At the DFT-PBEsol level, the point defect Nb_Zn[0] in ZnPd6Nb [P4/mmm] (32-atom host supercell) shows an average DOS within approximately ±0.4 eV of the Fermi level of 0.319 states/eV per atom.
At the DFT (r2SCAN) level, TiMnS4 [P2/m] shows an average DOS within approximately ±0.4 eV of the Fermi level of 0.168 states/eV per atom, a DOS spin polarization near E_F of 35.14 % and a maximum site-projected spin moment of 3.051 μ_B.
According to hybrid DFT (HSE06), the point defect Mo_V (site 2 of 2) in V4NbB6 [Cmmm] (substituted fraction x = 1/16) has an average DOS within approximately ±0.4 eV of the Fermi level of 0.283 states/eV per atom.
According to DFT-PBEsol, GaNbMg14 [P-6m2] has an average DOS within approximately ±0.4 eV of the Fermi level of 0.477 states/eV per atom.
According to rVV10, Hf2MoTi2S5Se5 [Cm] has an average DOS within approximately ±0.4 eV of the Fermi level of 0.368 states/eV per atom, a DOS spin polarization near E_F of 18.74 % and a maximum site-projected spin moment of 1.104 μ_B.
According to DFT-PBEsol, the point defect Al_Ru[0] (next to 6 Al, 6 Ru and 2 Ta) in Al4Ru5Ta [P-1] (30-atom host supercell) has an average DOS within approximately ±0.4 eV of the Fermi level of 0.432 states/eV per atom.
At the hybrid DFT (HSE06) level, Li substituting for Zn (site 3 of 3) in Sc4AuZn3 [P4/mmm] (1 in 12) shows an average DOS within approximately ±0.4 eV of the Fermi level of 0.452 states/eV per atom.
At the hybrid DFT (HSE06) level, the point defect Zn_Al in AlCuRhTi [F-43m] (substituted fraction x = 1/8) shows an average DOS within approximately ±0.4 eV of the Fermi level of 0.565 states/eV per atom.
At the DFT (r2SCAN) level, beta-GaCo shows an average DOS within approximately ±0.4 eV of the Fermi level of 0.581 states/eV per atom.
According to r2SCAN+SOC, SnCuAu2 [R3m] has an average DOS within approximately ±0.4 eV of the Fermi level of 0.322 states/eV per atom.
At the vdW-DF3-opt1 level, Se substituting for O in RuO2 [P42/mnm] (1 in 16) shows an average DOS within approximately ±0.4 eV of the Fermi level of 0.640 states/eV per atom.
According to WC, Re substituting for Sn in L12 Pt3Sn [Pm-3m] (1 in 8) has an average DOS within approximately ±0.4 eV of the Fermi level of 0.537 states/eV per atom, a DOS spin polarization near E_F of 8.83 % and a maximum site-projected spin moment of 1.116 μ_B.
According to BEEF-vdW, a neutral Te-on-Ag antisite in AgCuSnTe3 [P21/m] (24-atom cell) (remark: doubtful: the cells may differ in a second way, such as a distortion that only some of them made, so their differences needn't come from the stated change) has an average DOS within approximately ±0.4 eV of the Fermi level of 0.431 states/eV per atom.
According to hybrid DFT (HSE06), Mn2CaBaO5 [P4/mmm] (remark: not the ground state) has an average DOS within approximately ±0.4 eV of the Fermi level of 0.050 states/eV per atom, a DOS spin polarization near E_F of 100 % and a maximum site-projected spin moment of 3.460 μ_B.
At the DFT (r2SCAN) level, a neutral V-on-P antisite (9-fold site) in HfV6P4 [P-6m2] (33-atom cell) (remark: doubtful: the average over energy may be far from the value at the Fermi level itself, and can even change the other way) shows an average DOS within approximately ±0.4 eV of the Fermi level of 0.837 states/eV per atom.
At the rev-vdW-DF2 level, the point defect Te_Cu in CuCa2O3 [Immm] (substituted fraction x = 1/5) shows an average DOS within approximately ±0.4 eV of the Fermi level of 0.141 states/eV per atom.